{"compound": "PbTi2O5 (lead titanium oxide)", "space_group": "Pmmn, #59", "method": "DFT (PBEsol)", "remark": "without LO-TO splitting", "highest-frequency Γ mode without LO–TO splitting [cm^-1]": 858}
{"compound": "CuSbSe", "space_group": "Pnma, #62", "method": "MACE-MPA-0 (machine-learned potential)", "remark": "without LO-TO splitting", "highest-frequency Γ mode without LO–TO splitting [cm^-1]": 192}